First-principles data

* lithium aluminum disulfide in C2, no. 5: HSE computed band gap 3.54 eV
* Ag₄Zn₂Si₂S₇O in P1, no. 1: HSE06@PBE computed band gap 2.78 eV
* Bh CoPt (112̄0) in P6̄m2, no. 187, 8.0 Å film: GGA-PBE computed band gap 0.00 eV; vs experiment: bulk CoPt (phase not stated): band gap = 0 eV (metallic, no gap)
* HfAl (112̄0) in P6̄m2, no. 187, 10.7 Å film: GGA-PBEsol computed band gap 0.00 eV